First-principles data

- CsCl-type PdIn, ruthenium dopant on an indium site (Ru_In), 1 in 16: PET-MAD-S 1.6 (machine-learned potential) substitutional energy 1.95 eV
- Mg3RhGa2 in Immm, orthorhombic: r2SCAN mean atomic volume 17.9 A^3/atom